Simulation summary

- a Ge dangling bond (backed by three Ge) near the interface of Al2O3 on Ge(001), 0.6 Å into the Ge from interface 2, the lower (001) face of Ge against Al2O3, total charge 0, reaction: among the atoms of Ge• + HCl, a step that breaks O-Al, Al-Cl, O-H and Al-Cl and forms Ge-Cl, Ge-H and Al-O: RPBE (remark: one path at one site in one model; not checked against measurements) formation energy of the initial state from the neutral dangling bond and gas-phase HCl -0.27 eV, EFS relative to neutral DB + HCl(g) 1.69 eV
- a Si dangling bond (backed by two Si and one O) near the interface of Al2O3 on Si(001), 0.6 Å into the Si from interface 2, the lower (001) face of Si against Al2O3, total charge 0, reaction: Si• + HCl → Si-Cl + H: RPBE (remark: one path at one site in one model; the released atom ends up bonded, not free; an end point may not be fully relaxed; the path dips below its start; not checked against measurements) formation energy of the initial state from the neutral dangling bond and gas-phase HCl 1.30 eV
- Ge•(O₂Ge) dangling bond near the Ge(001)/GeO2 boundary in interface model 2, 1.1 Å into the amorphous GeO2 from interface 1, total charge 0, reaction: Ge• + HCl → Ge-Cl + H: r²SCAN (remark: one path at one site in one model; the released atom ends up bonded, not free; may include a change elsewhere in the stack; the start is hardly a minimum; not checked against measurements) formation energy of the initial state from the neutral dangling bond and gas-phase HCl 0.43 eV